Computed values

B2 ScZn(110) (thickness t = 11.7 Å) was studied in DFT-PBEsol, where its surface energy γ equals 1.5 J/m^2.